HfTi<sub>2</sub>O (space group Cmmm, orthorhombic)
functional: r2SCAN
ρ<sub>a</sub>(300 K): 15 micro-ohm cm
electrical resistivity along the b axis at 300 K: 27 micro-ohm cm
c-axis resistivity at 300 K: 35 micro-ohm cm

ThCr2Si2-type Ir2Si2Tb
functional: r2SCAN
ρ<sub>a</sub>(300 K): 26 micro-ohm cm
c-axis resistivity at 300 K: 12 micro-ohm cm